formula & space group & case & functional & remark & highest-frequency Γ mode without LO–TO splitting [cm-1] \\
\hline
hexagonal In₃Ni₃Pd₂ & P6̄2m, #189 & - & MACE-MPA-0 (machine-learned potential) & without LO-TO splitting & 206 \\
orthorhombic Ag₉Au & Pmmm, #47 & - & PET-MAD-S 1.6 (machine-learned potential) & without LO-TO splitting & 154 \\
rhombohedral Al₅CoCu & R3m, #160 & - & EAM (force field) & doubtful: it relaxed to a cell whose proportions differ from the given one's by over 8%; without LO-TO splitting & 302 \\
Nb3CrN3 & Immm & - & SevenNet-l3i5 (machine-learned potential) & without LO-TO splitting & 501 \\
monoclinic Ba₃O₆Sr₂Zn & C2, #5 & - & rigid-ion Morse (force field) & without LO-TO splitting & 480 \\
orthorhombic Ca₄O₁₁Zr₄ & Amm2, #38 & - & MACE-MPA-0 (machine-learned potential) & without LO-TO splitting & 646 \\
monoclinic Al₇As₇BiIn & Cm, #8 & - & PET-OMat-S (machine-learned potential) & without LO-TO splitting & 365 \\
ferruccite (BF₄Na) & Cmcm, #63 & uniaxial strain ∥ [001]: +2.4% & PBEsol & without LO-TO splitting & 1090 \\
Mo2WRu4Co & C2/m & - & PET-OMat-S (machine-learned potential) & without LO-TO splitting & 222 \\
tetragonal AgScSi₂ & P4/nmm, #129 & - & PET-OMat-S (machine-learned potential) & without LO-TO splitting & 307 \\
KSbF6 & Fm-3m & - & PBEsol & without LO-TO splitting & 642 \\
rhombohedral As₂B₅Ga₂Sb₅ & R3m, #160 & - & PET-OMat-S (machine-learned potential) & without LO-TO splitting & 614 \\
orthorhombic Cu₆Ni & Fmmm, #69 & - & PBEsol & without LO-TO splitting & 278 \\
hexagonal BaBiK & P6̄2m, #189 & - & PET-OMat-S (machine-learned potential) & without LO-TO splitting & 139 \\
cubic IrNbV₄ & F4̄3m, #216 & - & PET-OMat-S (machine-learned potential) & without LO-TO splitting & 413 \\
hexagonal Kr & P6₃/mmc, #194 & +2% strain along [11̄00], no Poisson relaxation & SevenNet-0+D3(BJ) (machine-learned potential) & without LO-TO splitting & 40 \\
InScAl2N4 & I-4m2 & - & MACE-MPA-0 (machine-learned potential) & without LO-TO splitting & 570 \\
tetragonal CuIn₃Sb₂Se₂ & P4̄m2, #115 & - & PET-OMAD-S (machine-learned potential) & without LO-TO splitting & 193 \\
tetragonal Al₄GaN₂P₃ & I4̄m2, #119 & - & PET-OMAD-S (machine-learned potential) & without LO-TO splitting & 579 \\
orthorhombic Ca₄RhSn₃ & Pmm2, #25 & - & SevenNet-l3i5 (machine-learned potential) & without LO-TO splitting & 201 \\
rhombohedral Ra₄SrTe₅ & R3̄m, #166 & - & PET-MAD-S 1.6 (machine-learned potential) & without LO-TO splitting & 124 \\
monoclinic C₁₂Cl₈N₄O₂ & C2/m, #12 & - & rVV10 & without LO-TO splitting & 1635 \\
distorted-rutile NbO₂ & I4₁/a, #88 & +2.4% [001]/[110] shear strain & MACE-MPA-0 (machine-learned potential) & without LO-TO splitting & 627 \\
orthorhombic Co₂Fe₅Ni & F222, #22 & - & MACE-MPA-0 (machine-learned potential) & without LO-TO splitting & 222 \\